ordered In0.6Ga0.4N (space group I-4m2), scandium-on-indium substitution (Sc(In)) (site 2 of 2), 1 in every 15 substituted by r²SCAN+D3(BJ) => energy of substitution -3.51 eV
Hg3 S2 Se2 Zn1 (space group Cmm2), copper-on-zinc substitution (Cu(Zn)), 1 in every 4 substituted by MACE-MPA-0 (machine-learned potential) => energy of substitution 1.07 eV
C7 Ta4 Zr3 (space group C2/m), scandium-on-zirconium substitution (Sc(Zr)) (site 1 of 2), 1 in every 9 substituted by r²SCAN+SOC (remark: doubtful: it includes the strain energy of another functional's geometry) => energy of substitution -0.08 eV
Ag2 Cd1 S4 Sn1 (space group I-42m), phosphorus-on-sulfur substitution (P(S)), 1 in every 16 substituted by DFT-HSE06 (remark: doubtful: it includes the strain energy of another functional's geometry) => energy of substitution 1.91 eV